First-principles data

## (001)-oriented anatase TiO2 after surface hydroxylation (4.7 × 10¹⁴ terminal OH groups/cm²), surface O atom (bonded to 3 Ti, and to Hf of the adsorbate; 1.8 Å below the adsorbate-free surface's top heavy atom; one of 2 alike) beside intact adsorbed HfBr4, areal coverage of 0.78 per square nanometer
r2SCAN+rVV10 results
remark: the real surface's full reconstruction is left out
shortest bond length O-Ti: 2.03 Å
longest bond length O-Ti: 2.18 Å
bond length O-Hf (to the adsorbate): 2.19 Å